Calculations on Pt6Ni5Fe [Immm] with r²SCAN yield an occupation n_3d per Fe atom of 6.4, a centroid of the occupied Fe 3d PDOS (EF = 0) of -3.81 eV, an occupation n_3d per Ni atom of 8.7, a centroid of the occupied Ni 3d PDOS (EF = 0) of -2.06 eV, an occupation n_5d per Pt atom of 9.0 and a centroid of the occupied Pt 5d PDOS (EF = 0) of -3.74 eV.